| crystal | case | method | remark | C 1s binding energy (referenced to the vacuum level of the adsorbate-free surface, calibrated to one measured line) [eV] |
|---|---|---|---|---|
| α-cristobalite SiO₂(101) with 4.9 Si-H groups per nm² | C atom (in C5H9O2; bonded to 2 C and O) of reacted acetylacetone (enol) (turned into C5H9O2 (with H from the slab, on Si)), surface concentration Γ = 0.61 nm⁻² | HSE06 ΔSCF on r2SCAN+rVV10 geometries | its lab check passed, but had no case like this; other products may be lower | 291.52 |